Computed values

compound  space group  case  theory  remark  result
MnFeInGa  Pmmm  -3% biaxial strain in the (010) plane  r2SCAN meta-GGA  -  D(E) averaged from about 0.2 eV below to about 0.2 eV above EF 0.370 states/eV per atom; Fermi-surface average of vF 6.481 10⁵ m/s; spin polarization ratio near the Fermi energy -5.64 %; largest local magnetic moment (spin contribution) 3.592 μB; energy difference ΔE with respect to the unstrained lattice 20.48 meV per atom; direction-averaged in-plane stress σip (positive for tension) -7.521 GPa
Al3PtNb2  Cmmm  -  HSE06 hybrid DFT  -  D(E) averaged from about 0.2 eV below to about 0.2 eV above EF 0.227 states/eV per atom
LaRu  Pm-3m  -  HSEsol+SOC  -  D(E) averaged from about 0.2 eV below to about 0.2 eV above EF 0.532 states/eV per atom; G_Hill 33.25 GPa; Hill-averaged Young's modulus 90.35 GPa; elastic stiffness coefficient c11 172.7 GPa; elastic stiffness coefficient c12 73.56 GPa; elastic stiffness coefficient c44 25.33 GPa
Ag7Ni  Fm-3m  -  HISS  doubtful: a missing or small moment may come from starting with too little spin, or none  D(E) averaged from about 0.2 eV below to about 0.2 eV above EF 0.231 states/eV per atom